Calculated properties

InGaZnO<sub>4</sub> in a low-density amorphous state at 4.75 g/cm³, Zn atom (bonded to 3 O and 1 H; to 4 O without the defect; 2.24 Å from the defect) at an O vacancy holding one H (charge -1; as H on metal; the missing O was bonded to 1 Ga and 2 Zn; nearest metals Ga at 1.8 Å, Zn at 2.3 Å, Zn at 2.7 Å, In at 3.1 Å and Ga at 3.8 Å)
functional: LAK on r²SCAN geometries
remark: such values missed their lab check; a learned potential made the glass; metals trap two of the electrons, and in HSE06 such forms are almost never as stable as charge +1
quadrupole coupling C_Q of ⁶⁷Zn: 48.1 MHz

the gas-phase reaction HfCp2Me2 + NH3 → HfCp2Me(NH2) + CH4
functional: r²SCAN-D4//PBE0-D3(BJ)
remark: not checked against measurements; the barrier from the reactants' complex may be much higher
activation enthalpy at 298 K (one step, from separated reactants): 68.7 kJ/mol

W2CoB2 in Immm
functional: r²SCAN + SOC
remark: not checked against measurements
ballistic conductance per area (across the (001) plane): 0.539 ×10¹⁵ S/m²
ballistic conductance per area (across the (100) plane): 0.696 ×10¹⁵ S/m²
ballistic conductance per area (across the (010) plane): 0.791 ×10¹⁵ S/m²
ballistic conductance per area (across the (110) plane): 0.719 ×10¹⁵ S/m²
ballistic conductance per area (across the (101) plane): 0.674 ×10¹⁵ S/m²
ballistic conductance per area (across the (011) plane): 0.731 ×10¹⁵ S/m²

ZrCl in R-3m, r2SCAN structure
functional: r²SCAN + SOC + Boltzmann transport with a constant relaxation time
remark: the same calculation in r2SCAN missed its lab check on Hall coefficients for a constant mean free path; without dispersion, so weakly bound layers or chains may lie too far apart; the lattice has imaginary phonons at 295 K in one or more functionals; the mean Hall coefficient's sign depends on the scattering that is assumed; so anisotropic that a polycrystal's value can lie far from the mean; numerically unsure, as it hardly conducts in one direction
ordinary weak-field Hall coefficient at 295 K (negative if electron-like) (field along a): -76.4 ×10⁻¹⁰ m³/C
ordinary weak-field Hall coefficient at 295 K (negative if electron-like) (field along c): 46.6 ×10⁻¹⁰ m³/C
ordinary weak-field Hall coefficient at 295 K (negative if electron-like) (averaged over directions): -35.4 ×10⁻¹⁰ m³/C

(111) surface of CdF<sub>2</sub>, reaction Cd* + 2 F* + CH4(g) → Cd vacancy + CdF(CH3)(g) + HF(g) at a top Cd atom (originally bonded to 7 F), 1.50 nm² supercell
functional: RPBE//r²SCAN+rVV10
remark: r2SCAN+rVV10 missed its lab check on which materials etch
overall reaction energy per atom removed: 2.86 eV

MoOBr<sub>2</sub>(ads) → MoOBr(ads) + Br(ads) on the Mo(111) surface
functional: harmonic transition-state theory on rev-vdW-DF2
remark: this method missed its lab check on barriers; the saddle has no imaginary mode on a rigid slab
log10 of the forward rate constant in s⁻¹ (200 °C): 11.3
log10 of the forward rate constant in s⁻¹ (300 °C): 11.6
log10 of the forward rate constant in s⁻¹ (400 °C): 11.7
log10 of the backward rate constant in s⁻¹ (300 °C, per site at unit coverages): 8.6

gas-phase ion-pair formation e⁻ + ScCl2(OEt) → ScCl2⁻ + OEt⁺ (rearranged) + e⁻
functional: CCSD(T)//ωB97X-D3(BJ)
remark: not checked against measurements; spin-contaminated
thermochemical threshold energy at 0 K: 10.08 eV

clean Pt(111), reaction HfCl4 → HfCl3* + Cl* at a full inhibitor layer of ethanol (bound by EtOH → C2H5O* + ½ H2; 4.2 per nm²), less one molecule per cell,, surface cell area 1.67 nm², p = 10 Pa
functional: transition-state theory on r²SCAN+rVV10
remark: not checked against measurements; a lower path may exist; from a constrained structure, not a true saddle; the inhibitors move aside, over an unknown barrier; with estimated vibrations
Arrhenius activation energy of the reaction from the adsorbed state (250 °C): 0.60 eV
log10 of the prefactor of the reaction from the adsorbed state in s⁻¹ (250 °C): 13.1
log10 of the rate constant of the reaction from the adsorbed state in s⁻¹ (250 °C): 7.4
log10 of the reverse rate constant in s⁻¹ (250 °C): 11.8
log10 of the forward rate per site in s⁻¹, ignoring the reverse reaction (250 °C): 4.1

4H-SiC(000-1) with single-bilayer steps and hydrogen passivation everywhere but the reaction site, reaction H2O(g) → OH* + H* (dissociative adsorption; OH goes to the Si atom and H to the C atom) at an atom of a step's edge and the lower terrace's nearest (bare Si and bare C), 2.62 nm² supercell
functional: HSE06-D3(BJ)//r²SCAN+rVV10
remark: not checked against measurements
reaction energy (from the separated reactants to the product): -4.60 eV

isolated Mn⁰–Fe⁰ atom pair, lowest electronic state found, relative to the separated-atom limit
functional: scalar-relativistic Hartree-Fock
remark: not checked against measurements
interaction energy (1.1 Å apart): 44.01 eV
interaction energy (1.2 Å apart): 31.15 eV
interaction energy (1.3 Å apart): 23.42 eV
interaction energy (1.4 Å apart): 17.61 eV
interaction energy (1.5 Å apart): 13.18 eV
interaction energy (1.6 Å apart): 10.09 eV

Ge in Fd-3m, no. 227, constant hydrostatic P = 4 GPa, tension ∥ [111], other σ<sub>ij</sub> relaxed, σ and ε referenced to the state under P alone
functional: RPBE
remark: not checked against measurements
ideal tensile strength (first peak of the true stress): 14.7 GPa
engineering tensile strain at the peak stress: 20 %

an adlayer of atomic N on Si-terminated NbSi2(10-12), 1.53 nm² cell
functional: RPBE//rev-vdW-DF2
remark: not checked against measurements; the surface itself rearranges; at best metastable in rev-vdW-DF2; may be far too high, as forms that rebuild the surface were set aside
mean formation energy per adsorbate (14.3 per nm², against N2(g)): -0.18 eV
mean formation energy per adsorbate (15.0 per nm², against N2(g)): -0.12 eV

the gas-phase dissociative ionization e⁻ + TiF2(NMe2) → TiF(NMe2) + F⁺ + 2 e⁻
functional: r²SCAN-D4//ωB97X-D3(BJ)
remark: not checked against measurements
thermochemical threshold energy at 0 K: 24.14 eV

elementary step OH* → H* + O* on the Ni-terminated (100) surface of δ-phase Ni<sub>2</sub>Si in the b < a < c axis setting
functional: harmonic transition-state theory on RPBE//rev-vdW-DF2
log10 of the forward rate constant in s⁻¹ (200 °C): 1.3
log10 of the forward rate constant in s⁻¹ (300 °C): 3.4
log10 of the forward rate constant in s⁻¹ (400 °C): 4.8
log10 of the backward rate constant in s⁻¹ (300 °C, per site at unit coverages): 3.5

gaseous CrO2Me2, name: dimethyldioxochromium
functional: ωB97X-D3(BJ)
Cr-O distance (center to ligand): 1.543 Å
Cr-C distance (center to ligand): 1.964 Å
C-Cr-C angle: 113 degrees
C-Cr-O angle: 108 degrees
O-Cr-O angle: 113 degrees

O-site F in amorphous In-Zn mixed oxide ([In]:[Zn] = 1:3), O site, host d(O–Zn) = 1.93, 1.96, 2.19 Å and d(O–In) = 2.17 Å, E<sub>F</sub> = E<sub>CBM</sub>, μ = ½E(F<sub>2</sub>) and ½E(O<sub>2</sub>)
functional: DD-PBE0
remark: a learned potential made the glass; not checked against measurements; one site in one model
formation energy (charge +1): -0.93 eV
formation energy (charge -1): 0.32 eV

α-cristobalite SiO<sub>2</sub>(101) surface with 4.9 NH<sub>2</sub> groups per nm², reaction N-H* + MoCl5 → N-MoCl4* + HCl, surface cell area 1.63 nm², p = 10 Pa
functional: transition-state theory on rev-vdW-DF2//r²SCAN+rVV10
remark: this method missed its lab check on sticking probabilities; the slab has a lower form; the surface is metastable, as it has a lower form
Arrhenius activation energy of the reaction from the adsorbed state (250 °C): 0.46 eV
log10 of the rate constant of the reaction from the adsorbed state in s⁻¹ (250 °C): 7.9
log10 of the reaction probability per collision (250 °C): 0.0

O-site F in amorphous In-Ga mixed oxide ([In]:[Ga] = 2:1), at an O site with original bond lengths of 1.86 and 1.94 Å (Ga–O) and 2.26 Å (In–O)
functional: DFT-HSE06
remark: a learned potential made the glass; not checked against measurements; one site in one model; includes a lasting rearrangement of the glass
transition level below conduction band (+1/-1): -1.20 eV

MgO, substitutional nitrogen on the oxygen site, charge +2, spin 1/2, about C2v symmetry, nucleus: Mg with 5 O at 1.93 to 2.16 Å and 1 N at 1.98 Å, 1.98 Å from the atom with the most spin, mean of 2 alike
functional: DFT-HSE06
remark: this charge is never the stable one; the isotropic part lacks core polarization
principal ²⁵Mg hyperfine value (smallest in size): 1.52 MHz
principal ²⁵Mg hyperfine value (middle in size): 2.38 MHz
principal ²⁵Mg hyperfine value (largest in size): 2.44 MHz

non-crystalline In–Ga–Zn oxide with [In]:[Ga]:[Zn] = 4:2:3, In atom (bonded to 6 O at 2.10 to 2.29 Å), defect-free quenched configuration #1
functional: r²SCAN with semicore states
remark: such values missed their lab check, which had only other elements; a learned potential made the glass
quadrupole coupling C_Q of ¹¹⁵In: -116 MHz

[Ce(HO<sub>2</sub>)(OH)(H<sub>2</sub>O)<sub>5</sub>]+ in water, dodecahedral, doublet, ligand bound by 1 O and 1 OH, protonated at coordinated O; ligand, in any protonation state: peroxide
functional: B3LYP-D4/C-PCM with 12 explicit outer waters
mean bond length from Ce to the ligand's O: 2.410 Å
mean bond length from Ce to the ligand's OH: 2.578 Å
mean bond length from Ce to hydroxide: 2.359 Å
mean bond length from Ce to water: 2.615 Å
number of hydrogen bonds donated to the outer waters: 11
number of hydrogen bonds accepted from the outer waters: 6

clean Ru(0001), reaction Hf(NMe2)4 → C8H23HfN4* + H* (by C-H scission; Hf(NMe2)4 = tetrakis(dimethylamido)hafnium) at a full inhibitor layer of methanesulfonic acid (bound by MeSO3H → CH3SO3* + ½ H2; 5.7 per nm²), less one molecule per cell,, surface cell area 1.57 nm², p = 10 Pa
functional: transition-state theory on r²SCAN+rVV10
remark: not checked against measurements; a product has no bond to the surface, and might desorb; the inhibitors move aside, over an unknown barrier; with estimated vibrations
log10 of the reverse rate constant in s⁻¹ (250 °C): 8.0

CH3CH2CH3 adsorbed on Al/Rh-terminated RhAl(110)
functional: r²SCAN+rVV10//rev-vdW-DF2
remark: the same calculation in rev-vdW-DF2 missed its lab check
adsorption energy (negative if bound): -0.45 eV
formation energy (against CH4(g) and H2(g)): 1.06 eV

fluorinated (0001)-oriented alpha-phase Al<sub>2</sub>O<sub>3</sub>, fluorine areal density 15.3×10¹⁴ cm⁻², reaction Al* + 3 F* + 2 CO(g) → Al vacancy + AlF3(CO)2(g) at a top Al atom (originally bonded to 3 O and 3 F), 1.37 nm² supercell
functional: RPBE//r²SCAN+rVV10
remark: not checked against measurements
overall reaction energy per atom removed: 1.74 eV

aqueous reaction CH3C(O)OOH + H10OSi5 (SMILES O[SiH]1[SiH2][SiH2][SiH2][SiH2]1) → CH3COOH + H10O2Si5 (SMILES O[SiH]1O[SiH2][SiH2][SiH2][SiH2]1), 1 molar in pure water, molecules treated as undissociated, explicit solvent omitted
functional: ωB97M-V/C-PCM//B3LYP-D4
remark: checked against only a few measurements
Gibbs energy of reaction at 25 °C: -528.2 kJ/mol

O_i defect in amorphous In-Ga oxide, cation ratio In:Ga = 3:1, site whose relaxed q = 0 state is a peroxy group, bonds in Å: first O to Ga 2.07, In 2.25 and In 2.61, second O to In 2.05 and 2.19
functional: DD-PBE0
remark: a learned potential made the glass; not checked against measurements, and a related check on crystals missed; a single hole may be bound too weakly; one site in one model
effective correlation energy U: -0.31 eV

gaseous AlClI, name: chloroiodoaluminium
functional: r²SCAN-D4//ωB97X-D3(BJ)
adiabatic ionization energy: 7.59 eV

Cl/NiSi(010), MnP-type substrate, Cl coverage of 4.4 atoms/nm² after random deposition and anneal, 2-sample average, 114 Å² lateral cell
functional: r²SCAN + Boltzmann transport
remark: this method missed its lab check on pure metals
diffuseness 1 - p of electron scattering (share of drift momentum lost, 0 if specular): 0.732
added resistivity times thickness per surface of a thick film (averaged over current directions): 15.88 μΩ cm nm
added resistivity times thickness per surface of a thick film (current along [100]): 12.47 μΩ cm nm
added resistivity times thickness per surface of a thick film (current along [001]): 19.29 μΩ cm nm

fluorite CaF<sub>2</sub>, substitutional oxygen on the fluorine site, charge -1, atom: F with 4 Ca at 2.29 to 2.39 Å and 1 O at 2.83 Å, 2.8 Å from the defect
functional: DFT-r2SCAN
Bader charge of F (ground state): -0.85 e
change in the Bader charge of F (from the perfect crystal): 0.00 e

the aqueous cleavage of the Si-N bond of Si(NH2)2F-NHSiH3 (a cluster model of silicon nitride) by HF with HCl, 3 further explicit waters, etchant at 1 mol/L, its parts already together, associative path
functional: ωB97M-V/SMD//B3LYP-D4
remark: this method missed its lab check
Gibbs energy of the reactant complex relative to the separated reactants (25 °C): -15.3 kJ/mol
Gibbs energy of the first transition state relative to the separated reactants (Si-F forms and H transfer, 25 °C): -13.3 kJ/mol
Gibbs energy of the first intermediate relative to the separated reactants (adduct, 25 °C): -64.0 kJ/mol
Gibbs energy of the second transition state relative to the separated reactants (H transfer, 25 °C): -49.1 kJ/mol
Gibbs energy of the second intermediate relative to the separated reactants (adduct, 25 °C): -72.3 kJ/mol
Gibbs energy of the third transition state relative to the separated reactants (Si-O forms, 25 °C): -59.5 kJ/mol

polar o-ZrO<sub>2</sub> co-doped on the cation sublattice with Ga (6.25%) and Ta (6.25%), unstressed, a single quasi-random Zr<sub>28</sub>Ga<sub>2</sub>Ta<sub>2</sub>O<sub>64</sub> supercell, uniform P reversal in which polar and spacer layers trade places
functional: DFT-r2SCAN
remark: not checked against measurements
energy of the reversed state relative to the start, with the dopants left in place: 8.4 meV per formula unit
spontaneous polarization (half the charge switched along c): 44.8 μC/cm²

amorphous Si<sub>3</sub>N<sub>4</sub> surface with 4.3 NH<sub>2</sub> nm⁻² and 4.3 NH nm⁻², reaction Ru(tmm)(CO)3 → Ru(tmm)(CO)2* + CO (Ru(tmm)(CO)3 = tricarbonyl(trimethylenemethane)ruthenium) at a full inhibitor layer of butanal (bound by butanal → C4H8O*; 0.9 per nm²), surface cell area 1.16 nm², p = 10 Pa
functional: transition-state theory on HSE06-D3(BJ)//r²SCAN+rVV10
remark: not checked against measurements; its edge-sharing tetrahedra may be unusually reactive; one patch of a glass that a learned potential made; the slab has a lower form; with estimated vibrations
Arrhenius activation energy of desorption of the gaseous product (250 °C): 0.31 eV
log10 of the rate constant of desorption of the gaseous product in s⁻¹ (250 °C): 11.3